Simulation summary

Within r2SCAN, Ca3HgTi4O12 (P21/m) (gap: own, wavelength: 589, thickness: 500) is found to have a calculated blueshift of the optical absorption onset from the electronic band gap of 0.23 eV, a calculated Kane energy E$_{P}$ of the lowest direct interband transition of 0.06 eV, an index of refraction at 589 nm of 2.44 and a birefringence value (Δn) at λ = 589 nm of 0.042.
Within r2SCAN, CoNi2 (I4/mmm) is found to have a ρ of 9.24 g/cc, a decomposition energy (negative if stable) of 6 meV/atom, a cohesive energy of 4.69 eV/atom and a density of states at the Fermi level of 0.76 per eV per atom.
tetragonal MoBO4 (I4_1/amd) was studied in r2SCAN+U, where its maximum local magnetic moment equals 0.58 Bohr magnetons, its spontaneous magnetization equals 0.00 T and its energy of the lowest non-ferromagnetic order relative to the ferromagnetic state equals -44 meV per magnetic atom.
LiZnBS$_{3}$ (Cc, #9) was studied in r2SCAN, of the electrons alone, at long wavelengths, where its birefringence δ equals 0.149 and its refractive index n equals 2.205.
Within r2SCAN, Cs$_{7}$Rb$_{2}$AuO (Cmcm, #63) is found to have a mean atomic volume of 78.8 Å³ per atom.
Within r2SCAN, RuBeGe (I4mm) is found to have a shear modulus of 149 GPa and a modulus of elasticity of 361 GPa.
CsIn$_{2}$SbAs (I4mm, #107) was studied in r2SCAN, where its shear modulus equals 7 GPa and its modulus of elasticity equals 19 GPa.
The (10-14) surface of LiYSi (P63/mmc) was studied in PBEsol, where its specific surface energy equals 1.14 J m-2.
Within a thermal average over PBEsol's bands (fitted to HSE06's), CsNdSb$_{4}$O$_{12}$ (P$\bar{3}$1m, #162) (carriers: electrons) is found to have a conduction-band conductivity mass m*$_{σ}$ based on HSE06 band energies of 0.469 m_e.
Within r2SCAN+rVV10, WTeSe (P6$_{3}$mc, #186) is found to have a mean atomic volume of 23.0 Å³ per atom.
ZnMo$_{3}$Te$_{4}$ (P1, #1) was studied in r2SCANh, where its mean atomic volume equals 24.2 Å³ per atom.
Within r2SCAN, quasi-harmonic to first order, AlNbO$_{3}$ (P$\bar{6}$m2, #187) is found to have an average linear CTE at 300 K (r2SCAN) of 4.9 10⁻⁶/K and an isochoric temperature derivative of pressure at 300 K from r2SCAN of 3.59 MPa/K.
Within r2SCAN+rVV10, YHf$_{3}$S$_{6}$ (I4$_{1}$/amd, #141) is found to have a ρ of 6.40 g/cc, a cohesive energy of 6.17 eV/atom and a density of states at the Fermi level of 0.33 per eV per atom.
Within r2SCAN, SrC$_{6}$F (P$\bar{6}$m2, #187) is found to have a mean atomic volume of 10.8 Å³ per atom.
The (210) facet of LaNiBi (F$\bar{4}$3m, #216) (spin polarization neglected) was studied in r2SCAN, where its specific surface energy equals 0.96 J m-2.
Within r2SCAN, the (100) surface of Cd2ZnO3 (Imm2) is found to have an ionization energy of 5.75 eV.
HfW$_{3}$O$_{8}$ (P3m1, #156) was studied in r2SCAN, where its magnetic moment equals 0.00 μ_B/atom.
Within r2SCAN+U, Be$_{15}$FeO$_{16}$ (Cm, #8) is found to have a shear modulus of 129 GPa and a modulus of elasticity of 323 GPa.
Within r2SCAN, the (102) facet of ScMnRh$_{2}$ (P4/mmm, #123) is found to have an E$_{vac}$ − E$_{F}$ of 4.07 eV.
Within HSE06, K$_{8}$Pd$_{6}$SiSe$_{12}$F$_{6}$ (R$\bar{3}$m, #166) is found to have a formation energy per atom of -1.45 eV/atom.
Ti$_{4}$GeB$_{2}$N$_{2}$ (P$\bar{6}$m2, #187) was studied in r2SCAN, where its mean atomic volume equals 10.6 Å³ per atom.
The (010) surface of Y5In2O2 (Imma) was studied in r2SCAN, where its specific surface energy equals 0.92 J m-2.
The (0001) facet of Rh$_{8}$Zn$_{3}$Si$_{5}$ (R3, #146) was studied in r2SCAN, where its specific surface energy equals 1.80 J m-2.
Within r2SCAN, NaCaI3 (R3c) is found to have a formation energy per atom of -1.69 eV/atom.